r2SCAN+rVV10 gives NbBr3 (No. 2) a nearest neighbours (Nb–Br) of 2.54 Å.
r2SCAN+rVV10 predicts that CdTl2Br4 (No. 55) has a volume of 32.2 Å³ per atom.
DFT (r2SCAN) predicts that Au2PdY3 (No. 123) has a mean Bader basin volume (Y) of 15.6 Å³, a mean Bader basin volume (Pd) of 28.0 Å³ and a mean Bader basin volume (Au) of 30.1 Å³.
r2SCAN shifted to the HSE06 gap predicts that SrK2P2O7 (No. 14) has a refractive index at 589 nm (at 24° from c) of 1.56, a refractive index at 589 nm (along b) of 1.57 and a refractive index at 589 nm (at 39° from a) of 1.58.